DFT results

Compound, Space group, Case, Theory, Remark, EA [eV], experiment
Pb6CdTeO10, No. 20, "(011) facet, top layer 2 Pb (out of Pb2O2), then 2 O (out of Pb2O2) and PbO, from the bulk band edges", r2SCAN, -, 2.94, -
AgMgAlF6, No. 163, "(10-10) facet, top layer half a layer of Ag, then 2 F, from the bulk band edges", HSE06, -, 1.89, -
Cu2Al2Te3S, No. 5, "(11-1) facet, top layer Al, then Te, from the bulk band edges", r2SCAN+rVV10, -, 3.61, -
K2SmP2S7, No. 5, "(001) facet, top layer K, then S, from the bulk band edges", HSE06, 4f levels left out, 2.12, -
Cu3VTeS3, No. 160, "(0001) facet, top layer V, then Te, from the bulk band edges", r2SCAN, -, 3.32, -
Ba6PtRu2O12Cl2, No. 164, "(0001) facet, top layer Cl, then Ba, from the bulk band edges", r2SCAN, -, 3.08, -
rock-salt BaO, No. 225, "(210) facet, top layer half a layer of BaO, then BaO, from the bulk band edges", HSE06, -, 0.37, BaO (Fm-3m): electron affinity 1 eV
BiIrS, No. 198, "(100) facet, top layer BiS, then Ir, from the bulk band edges", HSE06, -, 3.81, -
BaY2O4, No. 227, "(111) facet, top layer half a layer of Y, then Ba, from the bulk band edges", r2SCAN, -, -1.74, -
NaNpO2(CO3), No. 31, "(010) facet, top layer NaO2, then O, from the bulk band edges", HSE06, -, 1.49, -
C6H2Cl4InN2S4, No. 63, "(001) facet, top layer 0.5 Cl (out of S2Cl), then half a layer of InCl2, N, S2Cl0.5 (out of S2Cl), 2 C, C2H2, 2 C and S2Cl, from the bulk band edges", HSE06, -, 5.99, -
ZnP2, No. 33, "(100) facet, top layer Zn, then P, from the bulk band edges", HSE06, -, 3.22, -
C4H6Mn2O6, No. 14, "(10-2) facet, top layer H, then O, from the bulk band edges", r2SCAN+U+rVV10, -, 1.67, -
FeSbS, P21/c, "(010) surface, ending in SbS over Fe, from the bulk band edges", HSE06, -, 3.98, -
GdAl22O34, P-1, "(001) surface, ending in 2 Al over 8 O, from the bulk band edges", HSE06, -, 1.79, -
Ba3NF3, No. 11, "(10-1) facet, top layer F, then F and Ba, from the bulk band edges", HSE06, -, 0.80, -
Ba3Se4I2, No. 15, "(110) facet, top layer Ba, then Se and I, from the bulk band edges", r2SCAN+rVV10, -, 2.26, -
AgCuAl2Te4, No. 82, "(101) facet, top layer Te, then Al, from the bulk band edges", r2SCAN+rVV10, -, 3.59, -
Cu2CdSiSe3S, No. 8, "(010) facet, top layer Cu, then Se, from the bulk band edges", r2SCAN, -, 4.51, -
Pd(SO4)2, No. 12, "(100) facet, top layer O, then S, O and 2 O, from the bulk band edges", HSE06, -, 7.58, -
Ba7Fe(BO3)6, No. 2, "(001) facet, top layer BO, then BaO2, from the bulk band edges", r2SCAN, -, 5.03, -
RbLaF4, No. 62, "(100) facet, top layer half a layer of F, then F, from the bulk band edges", r2SCAN, -, 1.34, -
Li2CuO2, C2/m, "(20-1) surface, ending in Li over O, from the bulk band edges", r2SCAN, -, 1.89, -
hexagonal antiperovskite Ba3BiN, -, "(11-20) facet, top layer Ba, then BaBiN, from the bulk band edges", HSE06, -, 0.81, -